Simulation summary

Crystal & Case & Functional & Remark & Ionization potential [eV] \\
\hline
GaB3N2P2 & 2D sheet, -2% uniaxial strain in its plane, at right angles to a shortest lattice vector & LAK & doubtful: the cell may not be fully relaxed & 5.42 \\
GeSb2Te4 & 2D sheet, -2% uniaxial strain along a shortest lattice vector & r2SCAN meta-GGA & doubtful & 5.01 \\
CdSnSeTe & 2D sheet, +1% biaxial strain in its plane & DFT-LDA & doubtful & 4.86 \\
As2Se3 & 2D sheet, -1.2% biaxial strain in its plane & r2SCAN meta-GGA & - & 5.12 \\
UNI & 2D sheet & PBEsol+U & - & 4.92 \\
ScGeBiTe4 & 2D sheet, +0.5% biaxial strain in its plane & HSEsol & doubtful & 6.24 \\
CdCl2 & 2D sheet & r2SCAN meta-GGA & - & 8.39 \\
MgI2 & 2D sheet & DFT (PBEsol) & - & 6.39 \\